r2SCAN+rVV10 predicts that LiAg₂NpCl₈ (P2/m, no. 10) has an average volume per atom of 24.5 Å³ per atom. r2SCAN+rVV10 gives Na₂UPuSe₄ (P2/m, no. 10) an average volume per atom of 26.4 Å³ per atom. r2SCAN gives Ta₃MoMn₂ (P4/mmm, no. 123) a logarithmic volume derivative of the magnetic moment of 11.5 and a bulk modulus of 242 GPa. r2SCAN gives Pb2ScInS5 (Cmc21) a shortest In–S bond length of 2.40 Å, a shortest Sc–S bond length of 2.54 Å and a shortest Pb–S bond length of 2.78 Å.